Simulation summary

| crystal | symmetry | system | functional | result |
|---|---|---|---|---|
| IrScSi | Pnma | - | r2SCAN | absolute reflectance anisotropy between polarizations at 633 nm 5 points; mean interband contribution to Im ε between 800 and 2500 nm 18.8; mean absorption cross section per unit volume of a small sphere in water at wavelengths from 700 to 1350 nm 4.1 μm² per μm³; mean absorption cross section per unit volume of a small sphere in water at wavelengths from 400 to 700 nm 10.8 μm² per μm³ |
| TlAuRb$_2$ | Fm$\bar{3}$m | wavelength: 633, thickness: 10 | PBEsol | absolute reflectance anisotropy between polarizations at 633 nm 0 points |
| Li3Lu2Te4 | R-3m | wavelength: 633, thickness: 10 | r2SCAN | absolute reflectance anisotropy between polarizations at 633 nm 11 points |
| half-Heusler PdMgSb | F$\bar{4}$3m | wavelength: 633, thickness: 10 | PBEsol | absolute reflectance anisotropy between polarizations at 633 nm 0 points; a* minus b* in the CIE L*a*b* colour space 33 |